Computed values

Formula; Symmetry; System; Theory; Remark; Result
Co/Pt(111) (single adatom, B step, triangular microfacet); -; -; transition-state theory on r2SCAN+rVV10 with PBEsol's prefactor; "this method missed its lab check on barriers; the slab's magnetism may be an artefact; the prefactor is assumed, and may be tenfold off"; "step-down rate per path via exchange with a step-edge atom at 25 °C 140000 s⁻¹; step-down rate per path via exchange with a step-edge atom at 100 °C 4.2e+06 s⁻¹; step-down rate per path via exchange with a step-edge atom at 250 °C 2e+08 s⁻¹; step-down rate per path via exchange with a step-edge atom at 400 °C 1.8e+09 s⁻¹"
amorphous In-Ga oxide (In:Ga = 1:5); -; O atom (bonded to 1 In and 2 Ga at 1.84 to 2.09 Å), defect-free, quenched sample 1; r2SCAN with semicore states; "such values missed their lab check; a learned potential made the glass"; electric quadrupole coupling constant C_Q of the O-17 nucleus 5.11 MHz
InGaZnO₄ quenched into the amorphous state at 270 K ps⁻¹; -; "Ga atom (neighbours O at 1.80, 1.83 and 1.90 Å; nearest metal In at 2.95 Å; 1.83 Å from the defect) with the most spin in its sphere at an O vacancy (charge +1; the missing O was bonded to 2 In and 1 Ga; nearest metals Ga at 1.8 Å, In at 2.0 Å, In at 2.5 Å, Ga at 3.5 Å and In at 3.5 Å)"; HSE06 on r2SCAN geometries; "not checked against measurements; a learned potential made the glass; this method's Ga and In couplings were 30 to 70% too small in two measured radicals; the isotropic part lacks core polarization; this form is never the stable one in HSE06"; "isotropic average Tr(A)/3 of the ⁶⁹Ga hyperfine tensor 2190 MHz; ⁶⁹Ga hyperfine tensor principal component with the smallest absolute value 2116 MHz; intermediate-magnitude principal component of the gallium-69 hyperfine interaction 2119 MHz; largest-magnitude principal value of the ⁶⁹Ga hyperfine tensor 2337 MHz"
the gas-phase dissociation AsHCl2 → AsHCl + Cl; -; -; ωB97M-V//ωB97X-D3(BJ); not checked against measurements; BDE(0 K) 3.16 eV
gas-phase dissociation Hf(NMe2)3(OiPr)⁺ → Hf(NMe2)2(OiPr) + NMe2⁺; -; -; ωB97M-V//ωB97X-D3(BJ); "not checked against measurements; a ground state's spin is unsure; the ion is taken intact, though it has a lower isomer"; E_diss at 0 K 5.95 eV
free-standing Hf₀.₅Zr₀.₅O₂ slab (parent phase: polar orthorhombic Pca21, orientation: (011), cation layers: 8); -; in-plane cell relaxed, areas from the as-cut cell, no adsorbates, polar axis along [001], Hf and Zr on alternating planes, faces identified by the as-cut polarization; one-shot HSE06 on r2SCAN+rVV10 orbitals and geometries; "not checked against measurements; the film left that phase as it relaxed, and what it became depends on the search"; "surface excess energy per unit area relative to the parent crystal, averaged over both sides 0.917 J m-2; energy with respect to the bulk monoclinic (P21/c) phase 334.2 meV per cation"
gas-phase reaction Si2H6 + H2O → SiH2(SiH3)(OH) + H2; -; -; r2SCAN-D4//PBE0-D3(BJ); "not checked against measurements; the barrier from the reactants' complex may be much higher"; one-step barrier height in enthalpy at 298 K with respect to the free reactants 134.9 kJ/mol
surface reaction CH₂CHC(O)CHCHCHC_ads → CH₂CHC(O)CHCCHC_ads + H_ads on single-crystal Ni(111); -; -; harmonic transition-state theory on optB88-vdW//rev-vdW-DF2; the same calculation in rev-vdW-DF2 missed its lab check on barriers; log10 of the reverse rate constant in s⁻¹ at 300 °C, per site at unit coverages 7.7
fluorinated (1̄11) face of monoclinic-phase HfO₂ carrying 18.3 fluorine atoms per square nanometer; -; "surface Hf atom (bonded to 3 O and 3 F, and to N of the adsorbate; 2.2 Å below the adsorbate-free surface's top heavy atom) beside intact adsorbed aniline, areal coverage of 0.76 per square nanometer"; r2SCAN on r2SCAN+rVV10 geometries; "the surface is metastable, as it has a lower form; a bond of the surface opens; less sure, as electrons probably drifted into a level that the hole pulls down"; final-state Bader charge of Hf, including the core-hole charge 2.76 e
monoclinic Ga₂O₃; -; substitutional molybdenum impurity at the gallium site (Mo(Ga)), lowest-energy configuration for each charge state; HSE; not checked against measurements; "relaxation volume for q = +3, EF at the VBM 8.3 Å3; relaxation volume for q = +3, EF at the CBM 30.6 Å3; ∂E^f/∂ε_biax, (001) plane, tensile ε > 0, q = +3, EF = VBM -142 meV/%; dE^f/dε under [100] uniaxial tension, charge state +3, EF = EV -18 meV/%"
(001)-oriented polar orthorhombic Hf₀.₅Zr₀.₅O₂ (space group Pca2_1) between short-circuited titanium-terminated TiN(111) electrodes; -; 8 cation planes thick, ordered alloy, rock-salt TiN strained to fit the film, abrupt single-domain model, polarization counted from cubic fluorite, with 1/2 O removed for each outermost cation at its top interface, at the top electrode; spin-polarized r2SCAN+rVV10 on geometries relaxed without spin; "the same calculation in r2SCAN+rVV10 missed its lab check; includes any change in the interface's bonding"; switching-induced shift of the electron injection barrier (P away from minus toward the electrode) 0.39 eV
the reaction Al(CH2CHCH2)(C2H5)2* → Al(CH2CHCH2)(C2H5)* + C2H5* on Al/Co-terminated CoAl(110); -; -; rev-vdW-DF2; "this method puts whole depositions too far uphill; a bond is so stretched that an adsorbate may be little more than its pieces"; energy change of the surface reaction, each species adsorbed on its own -0.36 eV
bare RuAl(110); -; "surface Al atom (bonded to 6 Ru and 4 Al, and to O of the adsorbate; 0.2 Å below the adsorbate-free surface's top heavy atom) beside intact adsorbed WOCl4, coverage 1.00 per nm²"; r2SCAN ΔSCF on r2SCAN+rVV10 geometries; "its lab check passed, but had no case like this; its calibration, in a metal, may not carry over; at best metastable, as a reacted form is lower"; binding energy of the Al 2p3/2 photoemission line (zero at the Fermi level, calibrated using one measured line) 72.06 eV
gallium phosphide (GaP); F4̄3m; Ti_Ga at the (111) intrinsic stacking fault, charge q = +1, vs. the same site in the bulk on the polar fault's lower-energy side; PBEsol on rescaled r2SCAN geometries (VASP); "not checked against measurements; uncertain by about 0.005 eV from the potential step across the fault"; "E_site at d = 0.4 Å from the fault center (cation-face side, hexagonal layer) -0.083 eV; E_site (hexagonal stacking, 2.8 Å from the fault midplane toward the anion face) -0.062 eV"
alpha-quartz SiO₂; P3₂21; substitutional magnesium impurity at the silicon site (Mg(Si)), charge -1, spin 1/2, about C1 symmetry, nucleus: Si with 4 O at 1.56 to 1.64 Å, 3.65 Å from the atom with the most spin; PBEsol on HSE06 geometries; HSE06, which gave the structure, may spread the hole too far; site spin magnetisation (Voronoi-cell integration) 0.000 electrons
Ru(Me-amd)2(CO)2 adsorbed on Ru(10-11); -; Me-amd: N,N'-dimethylacetamidinate; rev-vdW-DF2; some starts fell apart, so it may be short-lived; "d_max(Ru-C) within the adsorbate 2.00 Å; d_max(C-O) within the adsorbate 1.21 Å"